Calculated properties

* ZrTiSi, (001)-cut slab, ~7 Å thick, indexed on the ordered crystal's axes: HSE calculated band gap 0.00 eV
* BaAgBiS3 (010) (space group P21/m, No. 11), thickness t = 8.2 Å: GGA-PBEsol calculated band gap 1.50 eV